Computed values

We ran r2SCAN+rVV10 on C2H3Cl3 in Pnma and found that its average QTAIM atomic volume of C is 7.9 Å³, its average QTAIM atomic volume of H is 6.4 Å³ and its average QTAIM atomic volume of Cl is 29.0 Å³.

When Ba1 O6 Os1 Sc1 in P312 is calculated with r2SCAN, the average QTAIM atomic volume of Ba is 26.0 Å³, the average QTAIM atomic volume of Sc is 8.4 Å³, the average QTAIM atomic volume of Os is 9.5 Å³ and the average QTAIM atomic volume of O is 15.9 Å³.

When SrCu2GeSe4 in I222 is calculated with r2SCAN, the average QTAIM atomic volume of Sr is 20.2 Å³, the average QTAIM atomic volume of Cu is 16.5 Å³, the average QTAIM atomic volume of Ge is 15.0 Å³ and the average QTAIM atomic volume of Se is 31.3 Å³.

When Ni5 Rh4 in I4/mmm is calculated with r2SCAN, the average QTAIM atomic volume of Ni is 10.7 Å³ and the average QTAIM atomic volume of Rh is 14.2 Å³.

When ThPa3O8 in R-3m is calculated with r2SCAN, the average QTAIM atomic volume of Th is 17.0 Å³, the average QTAIM atomic volume of Pa is 16.5 Å³ and the average QTAIM atomic volume of O is 12.5 Å³.

We ran r2SCAN+rVV10 on La3SbN in P4/mbm and found that its average QTAIM atomic volume of La is 24.1 Å³, its average QTAIM atomic volume of Sb is 42.9 Å³ and its average QTAIM atomic volume of N is 14.4 Å³.

We ran r2SCAN on Ba2 Cu1 F6 in Cmce and found that its average QTAIM atomic volume of Ba is 23.1 Å³, its average QTAIM atomic volume of Cu is 9.0 Å³ and its average QTAIM atomic volume of F is 13.5 Å³.

We ran r2SCAN on O1 Si1 Y3 in Pnma and found that its average QTAIM atomic volume of Y is 18.6 Å³, its average QTAIM atomic volume of Si is 34.1 Å³ and its average QTAIM atomic volume of O is 14.2 Å³.